Calculations on ZrIn3 (space group I4/mmm) (r2SCAN structure) with r2SCAN with spin–orbit coupling yield a Sharvin conductance per unit area through the (001) plane of 0.236 ×10¹⁵ S/m², a Sharvin conductance per unit area through the (100) plane of 0.369 ×10¹⁵ S/m², a Sharvin conductance per unit area through the (110) plane of 0.374 ×10¹⁵ S/m², a Sharvin conductance per unit area through the (101) plane of 0.365 ×10¹⁵ S/m² and a Sharvin conductance per unit area through the (111) plane of 0.371 ×10¹⁵ S/m².
With LAK, we obtain for molybdenum cobalt boride (MoCoB) (space group Pnma, #62) (r2SCAN-optimized geometry with lattice parameters b < a < c) a Sharvin conductance per unit area through the (111) plane of 0.231 ×10¹⁵ S/m².
With LAK, we obtain for the Zr-Hg compound ZrHg₃ (space group Pm3̄m, #221) (crystal structure from r2SCAN) (remark: the lattice has imaginary phonons at 295 K in one or more functionals) a Sharvin conductance per unit area through the (001) plane of 0.627 ×10¹⁵ S/m², a Sharvin conductance per unit area through the (110) plane of 0.671 ×10¹⁵ S/m² and a Sharvin conductance per unit area through the (111) plane of 0.683 ×10¹⁵ S/m².
With HSE06, we obtain for the Pt-Al compound Pt₂Al₃ (space group P3̄m1, #164) (crystal structure from r2SCAN) a Sharvin conductance per unit area through the (0001) plane of 0.322 ×10¹⁵ S/m², a Sharvin conductance per unit area through the (101̄0) plane of 0.485 ×10¹⁵ S/m², a Sharvin conductance per unit area through the (112̄0) plane of 0.486 ×10¹⁵ S/m² and a Sharvin conductance per unit area through the (101̄1) plane of 0.442 ×10¹⁵ S/m².
With PBEsol, we obtain for ruthenium silicide (Ru₂Si) (space group Pnma, #62) (r2SCAN-optimized geometry with lattice parameters b < a < c) a Sharvin conductance per unit area through the (111) plane of 0.635 ×10¹⁵ S/m².
Calculations on B19 MoIr with HSE06 (remark: not checked against measurements) yield a Sharvin conductance per unit area through the (111) plane of 1.12 ×10¹⁵ S/m² and an average Sharvin conductance per unit area over all plane orientations of 1.08 ×10¹⁵ S/m².
Calculations on YRh3 (space group P63/mmc) (r2SCAN structure) with LAK yield a Sharvin conductance per unit area through the (0001) plane of 0.472 ×10¹⁵ S/m², a Sharvin conductance per unit area through the (101̄0) plane of 0.595 ×10¹⁵ S/m², a Sharvin conductance per unit area through the (112̄0) plane of 0.620 ×10¹⁵ S/m² and a Sharvin conductance per unit area through the (101̄1) plane of 0.597 ×10¹⁵ S/m².
With PBEsol, we obtain for the Y-Pt-Sn compound YPtSn (space group Pnma, #62) (r2SCAN-optimized geometry with lattice parameters b < a < c) a Sharvin conductance per unit area through the (001) plane of 0.327 ×10¹⁵ S/m², a Sharvin conductance per unit area through the (100) plane of 0.347 ×10¹⁵ S/m², a Sharvin conductance per unit area through the (010) plane of 0.512 ×10¹⁵ S/m², a Sharvin conductance per unit area through the (110) plane of 0.463 ×10¹⁵ S/m², a Sharvin conductance per unit area through the (101) plane of 0.341 ×10¹⁵ S/m² and a Sharvin conductance per unit area through the (011) plane of 0.482 ×10¹⁵ S/m².